Computed values

isolated neutral Ag–Ir atom pair, lowest electronic state found, relative to the separate atoms | scalar-relativistic CCSD(T) (remark: not checked against measurements) | interaction energy (0.9 Å apart) 436.4 eV | interaction energy (1 Å apart) 268.3 eV
an isolated pair of neutral Li and K atoms, lowest electronic state found, relative to the separate atoms | scalar-relativistic r2SCAN (remark: not checked against measurements) | interaction energy (1.2 Å apart) 12.65 eV | interaction energy (1.3 Å apart) 8.878 eV | interaction energy (1.4 Å apart) 6.360 eV | interaction energy (1.5 Å apart) 4.669 eV | interaction energy (1.6 Å apart) 3.515 eV | interaction energy (1.8 Å apart) 2.104 eV
an isolated pair of neutral Te and Bi atoms, lowest electronic state found, relative to the separate atoms | scalar-relativistic PBE0 (remark: not checked against measurements) | interaction energy (0.9 Å apart) 603.7 eV | interaction energy (1 Å apart) 384.0 eV | interaction energy (1.1 Å apart) 246.9 eV
an isolated pair of neutral Re and Hg atoms, lowest electronic state found, relative to the separate atoms | scalar-relativistic r2SCAN (remark: not checked against measurements) | interaction energy (0.45 Å apart) 7881.4 eV | interaction energy (0.5 Å apart) 5492.8 eV | interaction energy (0.6 Å apart) 2819.2 eV | interaction energy (0.7 Å apart) 1564.3 eV | interaction energy (0.8 Å apart) 906.3 eV | interaction energy (0.9 Å apart) 542.4 eV
isolated neutral C–Re atom pair, lowest electronic state found, relative to the separate atoms | scalar-relativistic CCSD(T) (remark: not checked against measurements) | interaction energy (0.5 Å apart) 682.9 eV | interaction energy (0.6 Å apart) 378.9 eV | interaction energy (0.7 Å apart) 215.9 eV
isolated neutral P–Sn atom pair, lowest electronic state found, relative to the separate atoms | scalar-relativistic Hartree-Fock (remark: not checked against measurements) | interaction energy (0.6 Å apart) 825.4 eV | interaction energy (0.7 Å apart) 504.8 eV | interaction energy (0.8 Å apart) 305.0 eV | interaction energy (0.9 Å apart) 188.6 eV | interaction energy (1 Å apart) 121.0 eV | interaction energy (1.1 Å apart) 80.11 eV
isolated neutral Kr–Sb atom pair, lowest electronic state found, relative to the separate atoms | scalar-relativistic MP2 (remark: not checked against measurements) | interaction energy (0.4 Å apart) 5186.0 eV | interaction energy (0.45 Å apart) 3663.1 eV | interaction energy (0.5 Å apart) 2674.0 eV | interaction energy (0.6 Å apart) 1538.9 eV | interaction energy (0.7 Å apart) 933.8 eV | interaction energy (0.8 Å apart) 569.8 eV
isolated neutral B–In atom pair, lowest electronic state found, relative to the separate atoms | scalar-relativistic MP2 (remark: not checked against measurements) | interaction energy (0.9 Å apart) 68.60 eV | interaction energy (1 Å apart) 44.18 eV | interaction energy (1.1 Å apart) 28.97 eV | interaction energy (1.2 Å apart) 19.01 eV | interaction energy (1.3 Å apart) 12.25 eV | interaction energy (1.4 Å apart) 7.567 eV
an isolated pair of neutral La and Pt atoms, lowest electronic state found, relative to the separate atoms | scalar-relativistic PBE0 (remark: not checked against measurements; lacks spin-orbit coupling, which matters here) | interaction energy (2 Å apart) -3.988 eV | interaction energy (2.2 Å apart) -5.556 eV
isolated neutral Li–Fe atom pair, lowest electronic state found, relative to the separate atoms | scalar-relativistic LDA (remark: not checked against measurements) | interaction energy (0.3 Å apart) 702.4 eV | interaction energy (0.35 Å apart) 473.8 eV | interaction energy (0.4 Å apart) 331.5 eV | interaction energy (0.45 Å apart) 239.5 eV | interaction energy (0.5 Å apart) 177.6 eV | interaction energy (0.6 Å apart) 102.1 eV
an isolated pair of neutral Sb and Ta atoms, lowest electronic state found, relative to the separate atoms | scalar-relativistic CCSD(T) (remark: not checked against measurements; lacks spin-orbit coupling, which matters here) | interaction energy (1.8 Å apart) 8.349 eV | interaction energy (2 Å apart) 1.188 eV | interaction energy (2.2 Å apart) -1.843 eV | interaction energy (2.4 Å apart) -2.728 eV
an isolated pair of neutral Ne and Zn atoms, lowest electronic state found, relative to the separate atoms | scalar-relativistic ωB97M-V (remark: not checked against measurements) | interaction energy (1.6 Å apart) 3.533 eV | interaction energy (1.8 Å apart) 1.794 eV | interaction energy (2 Å apart) 0.962 eV | interaction energy (2.2 Å apart) 0.525 eV | interaction energy (2.4 Å apart) 0.284 eV | interaction energy (2.6 Å apart) 0.148 eV
isolated neutral Cd–Cs atom pair, lowest electronic state found, relative to the separate atoms | scalar-relativistic r2SCAN (remark: not checked against measurements) | interaction energy (0.8 Å apart) 742.1 eV | interaction energy (0.9 Å apart) 472.1 eV | interaction energy (1 Å apart) 299.7 eV | interaction energy (1.1 Å apart) 192.8 eV | interaction energy (1.2 Å apart) 126.8 eV | interaction energy (1.3 Å apart) 85.34 eV
isolated neutral H–Al atom pair, lowest electronic state found, relative to the separate atoms | scalar-relativistic Hartree-Fock (remark: not checked against measurements) | interaction energy (0.6 Å apart) 34.24 eV | interaction energy (0.7 Å apart) 21.97 eV | interaction energy (0.8 Å apart) 13.49 eV | interaction energy (0.9 Å apart) 7.761 eV | interaction energy (1 Å apart) 3.935 eV | interaction energy (1.1 Å apart) 1.420 eV
isolated neutral Ni–Pt atom pair, lowest electronic state found, relative to the separate atoms | scalar-relativistic r2SCAN (remark: not checked against measurements) | interaction energy (0.8 Å apart) 430.0 eV | interaction energy (0.9 Å apart) 253.9 eV
an isolated pair of neutral He and Hf atoms, lowest electronic state found, relative to the separate atoms | scalar-relativistic Hartree-Fock (remark: not checked against measurements; lacks spin-orbit coupling, which matters here) | interaction energy (3.25 Å apart) 0.103 eV